Computed values

We ran r²SCAN on HSE06 geometries on Mg on Hf's site next to a vacancy of O in HfO2 [Pca21] (charge -1, spin 1/2, on the O site with 3 Hf at a mean 2.10 Å, about C1 symmetry, nucleus: Hf with 6 O at 2.02 to 2.20 Å, with the most spin) (remark: hardly checked against measurements for such a metal; the electron may be partly the host's own; the orbital term is left out, and may be large; the isotropic part lacks core polarization) and found that its isotropic ¹⁷⁷Hf hyperfine coupling a is 170 MHz and its axial ¹⁷⁷Hf hyperfine coupling b (A∥ = a + 2b) is 9.09 MHz.